According to DFT (PBEsol), Sr4CaTe5 [I4/mmm] has a calculated E_g (direct) of 1.579 eV.
According to SG4, ordered Sn0.75Ge0.25Te0.625Se0.375 [#71] has a calculated band gap E_g of 0.00 eV.
At the DFT (r2SCAN) level, the (110) surface plane of Hf2Pd3Ag intermetallic [#99] (d_slab = 4.8 Å) shows a surface energy γ of 1.60 J/m².
At the DFT (PBEsol) level, Nb substituting for Ta in TaW [P4/nmm] (1 in 16) shows a density of states within about 0.4 eV of the Fermi energy of 0.694 states/eV per atom.
According to PBEsol+DMFT, a Cr atom occupying a Zn lattice site (Cr_Zn) in zinc telluride (substitution level 1/16) has a maximum long-time d-shell magnetic moment in the paramagnetic phase of 4.294 μ_B and a maximum equal-time d-shell moment of 4.377 μ_B.
At the BEEF-vdW level, a (001)-oriented film of Pd2Au4In3 intermetallic (film thickness ~8 Å, plane indexed on the ordered lattice, Ga replacing the outermost In atoms) shows a density of states within about 0.2 eV of the Fermi energy of 0.321 states/eV per atom.
At the hybrid DFT (HSE06) level, the (10-10) surface plane of Y2Ni3Cu intermetallic [#194] (d_slab = 13.2 Å) shows a density of states within about 0.2 eV of the Fermi energy of 0.474 states/eV per atom.
According to r2SCAN+SOC, a Nb atom occupying a Mo lattice site (Nb_Mo) in A15 Mo3Pt [#223] (substitution level 1/24) (remark: doubtful: it includes the strain energy of another functional's geometry) has a substitution energy E_sub of -0.58 eV.